{"formula": "Pa3Ir3Sb4", "sg": "I-43d", "case": "element: Sb", "xc": "r²SCAN, harmonic", "r2SCAN rms vibrational amplitude of Sb per Cartesian direction at 298 K [Å]": 0.071}
{"formula": "Th3Ni3Sb4", "sg": "I-43d", "case": "element: Sb", "xc": "r²SCAN, harmonic", "r2SCAN rms vibrational amplitude of Sb per Cartesian direction at 298 K [Å]": 0.07}
{"formula": "LiSr3SbO6", "sg": "R-3c", "case": "element: Sb", "xc": "r²SCAN, harmonic", "r2SCAN rms vibrational amplitude of Sb per Cartesian direction at 298 K [Å]": 0.059}
{"formula": "RuSb2Te", "sg": "P2_1/c", "case": "element: Sb", "xc": "r²SCAN, harmonic", "r2SCAN rms vibrational amplitude of Sb per Cartesian direction at 298 K [Å]": 0.073}
{"formula": "double perovskite LiLa2SbO6", "case": "element: Sb", "xc": "r²SCAN, harmonic", "r2SCAN rms vibrational amplitude of Sb per Cartesian direction at 298 K [Å]": 0.061}